Zn(acac)2 adsorbed on α-cristobalite SiO2(101) with 4.9 single silanols per nm², coverage 0.61 per nm², intact by rev-vdW-DF2//r²SCAN+rVV10 (remark: the same calculation in r2SCAN+rVV10 missed its lab check) => adsorption energy (negative if bound) -1.21 eV
bare GaSb(110) with adsorbed AlMe2Cl, molecular adsorption, coverage 0.63 nm⁻² by rev-vdW-DF2//r²SCAN+rVV10 (remark: the same calculation in r2SCAN+rVV10 missed its lab check; counts from the monomer, though the vapour can be largely dimers) => adsorption energy (negative if bound) -1.17 eV
NH3/β-Si3N4(10-10) with 4.5 NH2 and 4.5 NH per nm², molecular adsorption, coverage 0.76 nm⁻² by RPA+rSE@PBEsol//r²SCAN+rVV10 (remark: not checked against measurements) => adsorption energy (negative if bound) -0.37 eV
Ru(CO)4 on Ru(0001) with 3.9 preadsorbed H atoms per nm², in-plane cell area 1.02 nm² by optB88-vdW//rev-vdW-DF2 (remark: the same calculation in rev-vdW-DF2 missed its lab check on clean surfaces; a ligand is bound by another atom than usual; an adsorbed state may be short-lived; the search may have missed a lower arrangement of the layer) => adsorption energy (negative if bound) -3.84 eV